Simulation summary

1. H-terminated Si(001)-(2×1) except at the reaction site, reaction SiHCl3(g) → SiHCl2* + Cl* (dissociative adsorption; SiHCl2 goes to the C atom and Cl to the Si atom) at the two atoms of one dimer (bare Si and bare C), 2.36 nm² cell: r²SCAN+rVV10 Si-C bond length of the newly formed bond in the product 1.86 Å, Cl-Si bond length of the newly formed bond in the product 2.10 Å